DFT results

crystal, symmetry, system, functional, remark, result
C4H6, C2/m, "-2.25% biaxial strain in (001), no Poisson relaxation", DFT (LDA), -, electron effective mass m* 0.85 m₀
CaScAl6, P4/mmm, -, hybrid DFT (HSE06), -, electronic DOS in a window of about ±0.2 eV centered on the Fermi energy 0.270 states/eV per atom
Ti4CN3, Cmmm, +0.8% uniaxial deformation along [010], DFT (r2SCAN), -, volume per atom 10 Å^3/atom
Pb4CGe3, P3m1, -, hybrid DFT (HSE06), -, ΔE_f 0.6 eV atom⁻¹
β-vanadium pentoxide, P21/m, +3% uniaxial deformation along [010], r2SCAN+D3(BJ), -, largest O–ligand distance in the first coordination shell 1.910 Å; mean ε_trans -1.382 %
FeIr2Zn, P4/mmm, "+3% biaxial strain in (001), no Poisson relaxation", DFT-PBEsol, -, theoretical bandgap energy 0.0 eV
ε-dititanium nitride, P42/mnm, "+2.4% biaxial strain in (100), no Poisson relaxation", DFT-PBEsol, -, electronic DOS in a window of about ±0.2 eV centered on the Fermi energy 0.509 states/eV per atom; ΔE vs. the undeformed cell 20.86 meV per atom; direction-averaged in-plane stress σ_ip (positive for tension) 11.09 GPa
CoPd3Ni4, P4/mmm, -, EAM (force field), -, bulk modulus B 153 GPa
Co2AlSi, Fm-3m, (110)-layered antiferromagnetic order, hybrid DFT (HSE06), -, theoretical bandgap energy 0.0 eV
YLuAu4O8, I-4, lattice fixed to that of YLuCu4O8, optPBE-vdW, -, electronic DOS in a window of about ±0.4 eV centered on the Fermi energy 0.513 states/eV per atom
Ga5N3As2, R3m, -, DFT-PBEsol, -, volume per atom 15 Å^3/atom
HfV3Pb2C2, P3m1, -, DFT (r2SCAN), -, electronic DOS in a window of about ±0.2 eV centered on the Fermi energy 0.542 states/eV per atom
MoAu3, Pmmn, -, DFT (LDA), -, theoretical bandgap energy 0.0 eV
Ta2Mn3Ge, R-3m, parallel spins, DFT-PBEsol, -, magnetic moment per atom 0.5 μ_B/atom
CdHgZn2Te4, Pm, "Pm-type order, 46% pairs of dissimilar atoms", DFT (r2SCAN), -, theoretical bandgap energy 0.9 eV
Mn3FeV2Al2, Fmmm, -, optPBE-vdW, doubtful, volume per atom 12 Å^3/atom
RhNi7, Fm-3m, -, DFT (r2SCAN), -, electronic DOS in a window of about ±0.2 eV centered on the Fermi energy 1.201 states/eV per atom; DOS spin polarization near E_F -74.19 %; G_VRH 108.0 GPa; isotropic Young's modulus in the Voigt–Reuss–Hill (VRH) scheme 278.9 GPa; C11 314.6 GPa; C12 177.0 GPa
BiSb3SeTe5, -, "two-dimensional (2D) nanosheet, in-plane uniaxial ε = +4%, ⊥ shortest lattice translation", DFT-PBEsol, -, electron effective mass m* 0.10 m₀
In2B2N3As, P3m1, -, OFR2, doubtful: it includes the strain energy of another functional's geometry, ΔE_f -0.1 eV atom⁻¹
perovskite cadmium titanate, Pnma, -, evGW0@r2SCAN, -, photon energy at which the absorption coefficient reaches 10 μm⁻¹ 4.200 eV; reflectivity at 589 nm 17.11 %; real refractive index (589 nm) 2.411; optical extinction coefficient at a wavelength of 589 nm 0.000; real refractive index (193 nm) 1.650; optical extinction coefficient at a wavelength of 193 nm 1.327
ScTaZn4, P63mc, -, PET-OMAD-S (machine-learned potential), -, volume per atom 15 Å^3/atom
9R-barium metasilicate, -, ε_biax = -0.75% in the (0001) plane, HSE03, -, theoretical bandgap energy 5.3 eV
KH2PO3Se, Cm, -, DFT-PBEsol, -, lowest optical phonon frequency at Γ (imaginary shown as negative) 78.48 cm^-1; one-third of the trace of the high-frequency dielectric tensor 3.009; static refractive index n(0) averaged over directions 1.735
beta-zinc pyrovanadate, -, sheared by +3.6% between the [010] and [100] axes, DFT (r2SCAN), doubtful, hole effective mass (harmonic mean over directions) 2.381 m₀
MgCu2TiS4, I-4, -, hybrid DFT (HSE06), -, length of lattice vector a 5.401 Å; unit-cell parameter c 10.86 Å; density ρ 3.433 g/cm3; mean NN distance 2.309 Å
In5Ga3As8, Pmm2, -, SevenNet-l3i5 (machine-learned potential), -, ΔE_f -0.3 eV atom⁻¹
Ga2S2Te, I41md, -, SevenNet-l3i5 (machine-learned potential), -, volume per atom 27 Å^3/atom
SrTiH4, R-3m, -, rMS-RPBEl, -, volume per atom 11 Å^3/atom
Cs4TaV3N8, P-4m2, -, DFT-PBEsol, doubtful, hole effective mass (harmonic mean over directions) 0.312 m₀
Ga4AlN2P3, R3m, P = 10 GPa, PET-OMat-S (machine-learned potential), -, volume per atom 15 Å^3/atom
Fe2Co7, P-62m, -, PET-OMat-S (machine-learned potential), without LO-TO splitting, top zone-centre optical mode 284 cm^-1
Sr2SiH8, C2/m, -, optB88-vdW, -, electron effective mass m* 1.22 m₀